DFT results

When Cs8Cd9Te15 (Cm) (gap: HSE06, wavelength: 589, thickness: 500) is calculated with r2SCAN with spin-orbit coupling, by independent particles and with the shift to HSE06's gap, the variation of the optical absorption onset with polarisation (SOC included) is 1.07 eV, the upper limit of solar power conversion efficiency (PCE) for a 500 nm film with SOC included is 22.9 % and the ion-clamped dielectric constant (independent-particle approximation, SOC included) is 6.01.
When Na16In4GeTe12 (I23, no. 197) (gap: HSE06, wavelength: 248, thickness: 500) is calculated with r2SCAN with spin-orbit coupling, by independent particles and with the shift to HSE06's gap, the variation of the optical absorption onset with polarisation (SOC included) is 0.00 eV, the absorption coefficient α at λ = 248 nm (SOC included) is 87.83 per μm, the upper limit of solar power conversion efficiency (PCE) for a 500 nm film with SOC included is 28.0 % and the ion-clamped dielectric constant (independent-particle approximation, SOC included) is 6.32.